DFT results

Pt6Ni5Al (C2/m), (100) surface, 12.9 Å film / HSE12 / net magnetic moment: 0.65 μB/atom
Ti6ZnTe2 (P-62m), neutral Ti vacancy (11-fold site), 27-atom cell / TPSS / density of states within about 0.4 eV of the Fermi level: 0.860 states/eV per atom
GaFeV (I4mm, tetragonal) / DFT (r2SCAN) / lattice constant a: 2.848 Å / lattice constant c: 9.058 Å / density: 7.979 g/cm³ / mean distance to the nearest neighbour: 2.441 Å / shortest distance between two atoms: 2.401 Å
Au4Ba3 (R-3, rhombohedral), Pt-on-Au substitution (site 1 of 3), substituted fraction x = 1/16 / vdW-DF3-opt1 (remark: doubtful: it includes the strain energy of another functional's geometry) / substitution energy: -0.15 eV
La3Rh2Ga3 (P-62m) / vdW-DF3-opt1 / volume: 22.8 Å³/atom
CuAuYMg (F-43m, cubic) / SevenNet-0 (machine-learned potential) / longitudinal speed of sound in a polycrystal: 3.343 km/s / transverse speed of sound in a polycrystal: 1.066 km/s / elastic Debye temperature: 133.5 K
AlAg2 (010) surface (P21/m, monoclinic), 10.4 Å thick layer / DFT (LDA) (remark: doubtful) / density of states within about 0.2 eV of the Fermi level: 0.268 states/eV per atom
GeBiTe3 (P-31m, trigonal) / r2SCAN+D3(BJ)-ATM (remark: doubtful) / mean electron effective mass: 0.20 m_e
SnMgYb (P-62m, hexagonal) / DFT (r2SCAN) / calculated band gap: 0.00 eV
NaIBr2 (P63/mmc) / DFT-PBEsol / volume: 37.1 Å³/atom
CoPt2Pd (R-3m) / DFT-PBEsol / net magnetic moment: 0.75 μB/atom
Fe2AlSi (P4/mmm), Cu substituting for Fe, 1 in 16 / DFT-PBEsol / density of states within about 0.4 eV of the Fermi level: 0.743 states/eV per atom
Al5Ru6P (C2/m, monoclinic) / hybrid DFT (HSE06) / density of states within about 0.4 eV of the Fermi level: 0.429 states/eV per atom
Be16PO15 (Cm, monoclinic) / DFT-PBEsol / largest spin moment on one atom: 0.296 μB
Ag3LiCl4 (I-42m, tetragonal) / DFT (r2SCAN) / formation energy: -0.95 eV/atom
CoIrCaSi2 (I-4m2, tetragonal) / hybrid DFT (HSE06) (remark: doubtful: it includes the strain energy of another functional's geometry) / formation energy: -0.73 eV/atom